Calculated properties

[HSE06] ordered Si0.5Ge0.4Sn0.1 (Imm2), +2.4% uniaxial deformation along [001]: first-shell Si bond distance (max.) = 2.560 Å, ⟨ε⊥⟩ = -0.617 %
[r2SCAN+D3(BJ)] C3H6Cl6Si3 (P-1): first-shell Si bond distance (max.) = 2.067 Å
[r2SCAN] TiPtNi2Si4 (Pm), -3% uniaxial strain along [001]: first-shell Si bond distance (max.) = 2.673 Å, ⟨ε⊥⟩ = 1.131 %
[r2SCAN] Ag2 Se1 Si1 Te2 (Cmc21): first-shell Si bond distance (max.) = 2.474 Å